| formula | symmetry | case | lab value | theory | result |
|---|---|---|---|---|---|
| trigonal K₂AlO₂F | #164 | on the lattice of K2RhO2F | - | DFT (r2SCAN) | computed minimum direct energy gap 4.267 eV |
| monoclinic CaGe₃S₄ | #6 | -2.4% biaxial strain in the (010) plane | - | evGW0@r²SCAN | computed minimum direct energy gap 0.890 eV |
| orthorhombic RbKCsTiOF₅ | #44 | - | - | DD-r²SCANH+SOC | computed minimum direct energy gap 9.306 eV |
| orthorhombic Sr₃SSe₂ | #71 | - | - | GW (G0W0 from r²SCAN) | computed minimum direct energy gap 4.287 eV |
| orthorhombic Pb₃GeS₃Se | #47 | - | - | mBEEF | computed minimum direct energy gap 0.374 eV |
| BeO | F-43m | - | BeO (P63mc): band gap 10.6 eV | DD-r²SCANH | computed minimum direct energy gap 11.45 eV |
| cubic Ag₃TeO₄F | #215 | - | - | HISS | computed minimum direct energy gap 3.086 eV; single-crystal elastic constant C11 59.77 GPa; single-crystal elastic constant C12 58.31 GPa; single-crystal elastic constant C44 -6.54 GPa |
| monoclinic Na₃Ag₂AuF₆ | #12 | - | - | HISS+SOC | computed minimum direct energy gap 4.221 eV |
| RbK3Zn2As2H2 | Pm | -3.6% uniaxial strain along [001], other dimensions held | - | evGW@r²SCAN | computed minimum direct energy gap 3.493 eV |
| trigonal ordered Cd₀.₅Zn₀.₅S₀.₇₅Te₀.₂₅ | #156 | on the lattice of Mg2Zn2S3Te | - | PBE0 | computed minimum direct energy gap 1.190 eV |
| Sn2PtS3Se3 | P3m1 | - | - | r²SCAN+rVV10 | computed minimum direct energy gap 1.418 eV |
| rhombohedral CB₄Cl₆O | #160 | at 4.5 GPa | - | HSE06+D3(BJ) | computed minimum direct energy gap 5.161 eV |
| orthorhombic Na₃AgO₂ | #72 | - | - | vdW-DF-cx | computed minimum direct energy gap 1.411 eV |
| orthorhombic ordered Sr₀.₅Ca₀.₅Br₂ | #65 | on the lattice of SrCaCl4 | - | TASK | computed minimum direct energy gap 6.590 eV |
| monoclinic Na₂YBiTe₃Se | #6 | - | - | hybrid DFT (HSE06) | computed minimum direct energy gap 2.253 eV |
| monoclinic ordered ZnSe₀.₆S₀.₂Te₀.₂ | #8 | +1% biaxial strain in the (001) plane | - | DFT (PBEsol) | computed minimum direct energy gap 0.955 eV |